Simulation summary

Task: estimate the PBEsol ΔSCF on r²SCAN+rVV10 geometries result for a surface Mo atom (bonded to 2 O and 10 Mo, and to O of the adsorbate; 1.1 Å below the adsorbate-free surface's top heavy atom) beside reacted BuPO3H2 (split into C4H10O3P (on Mo) and H (on O)) on Mo(110)-(2×1)-O (θ = 1/2, 3-fold hollow sites) (coverage 0.55 per nm²) (remark: its lab check passed, but had no case like this; other products may be lower).
Answer: core-level Mo 3d5/2 binding energy (from the Fermi level, calibrated to one measured line) 228.33 eV and core-level Mo 3d5/2 binding-energy shift (relative to the substrate's own line) 0.44 eV